First-principles data

Q: What does SOGGA11 give for Sr2Ag2MnO2Se2 [I4/mmm, tetragonal]?
A: The density of electronic states g(E) within roughly 0.2 eV on either side of the Fermi level is 0.180 states/eV per atom, the spin polarization around the Fermi energy is -35.26 % and the max. atomic spin moment m_s is 4.123 μB.

Task: estimate the r2SCAN result for the mercury magnesium telluride Hg5Mg2Te7 [R-3m, rhombohedral].
Answer: D_calc 8.267 g/cc, average nearest-neighbor distance ⟨d_NN⟩ 3.019 Å, lattice parameter a 4.281 Å, lattice parameter c 73.83 Å and average distance from the Mg site to its 6 nearest neighbors 2.989 Å

Task: estimate the HSE06+D3 result for the iron niobium sulfide FeNb2S6 [Cm, monoclinic] (under uniaxial strain of +0.8% in the [010] direction).
Answer: calculated electronic band gap 1.9 eV

Q: What does EAM (force field) give for intermetallic Zr4Ag3Au5 [I4mm, tetragonal] (remark: doubtful: it relaxed to a cell whose proportions differ from the given one's by over 8%)?
A: The elastic constant C11 is 182.6 GPa, the elastic constant C12 is 63.45 GPa, the elastic constant C13 is 119.8 GPa, the elastic constant C33 is 132.0 GPa and the elastic constant C44 is 51.23 GPa.